Calculated properties

Task: estimate the r2SCAN meta-GGA result for orthorhombic Be2CdZnTe2Se2 [Pmm2, #25] (remark: without LO-TO splitting).
Answer: ω_max(Γ) 468 1/cm

Task: estimate the rev-vdW-DF2 result for 1T-HfSe2 [P-3m1] (remark: without LO-TO splitting).
Answer: ω_max(Γ) 215 1/cm

Task: estimate the HSE06 hybrid DFT result for dreyerite (BiVO4) (under uniaxial strain of -0.8% in the [100] direction).
Answer: lowest zone-centre optic mode frequency (negative when imaginary) 54.87 1/cm

Q: What does GAM give for Sr3Zn2P4 [C2/m]?
A: The enthalpy of formation is -0.5 eV/atom.

Task: estimate the r²SCAN+rVV10 result for cubic Mn5Al3 [Im-3m, #229].
Answer: mean atomic volume 14 Å³/atom

Q: What does HSE06 hybrid DFT give for cubic ZrNbMoRu [F-43m, #216]?
A: The calculated band gap is 0.0 eV.

Q: What does DFT (PBEsol) give for Ti2Ge3C5 [R3m]?
A: The static dielectric constant ε0 is 18.

Q: What does r2SCAN meta-GGA give for cubic Li3AsSe4 [P-43m, #215]?
A: The hole conductivity effective mass (directional harmonic mean) is 1.453 m0.

Q: What does rVV10 give for monoclinic Ca2CdI6 [C2/m, #12]?
A: The enthalpy of formation is -1.6 eV/atom.

Task: estimate the PET-OMat-S (machine-learned potential) result for monoclinic Ge3SSeTe [Cm, #8] (remark: without LO-TO splitting).
Answer: ω_max(Γ) 229 1/cm

Task: estimate the rVV10 result for tetragonal Cu2CrS4 [P-42m, #111] ((001)-plane biaxial strain: -2%).
Answer: calculated band gap 0.3 eV

Q: What does HSE06 hybrid DFT give for orthorhombic In3AlSbP3 [Pmm2, #25] (in the In3AlAsP3 lattice)?
A: The calculated band gap is 1.4 eV.

Task: estimate the rev-vdW-DF2 result for monoclinic SnSTe [C2/m, #12].
Answer: DOS near EF (about ±0.2 eV) 0.269 states/eV per atom

Q: What does HSE06 hybrid DFT give for tetragonal Ca2PtH4 [I4/mmm, #139]?
A: The CBM effective mass is 0.19 m0.

Task: estimate the DFT (PBEsol) result for Pb4S2SeTe [I-42m].
Answer: mean atomic volume 38 Å³/atom

Q: What does DFT (PBEsol) give for AgPd2Pt5 [Amm2]?
A: The density ρ is 17.81 g/cm³, the mean NN distance is 2.714 Å, the cell parameter a is 4.617 Å, the b lattice parameter is 5.477 Å, the unit-cell parameter c is 9.558 Å and the average distance d_avg from Ag to the 12 nearest atoms is 2.782 Å.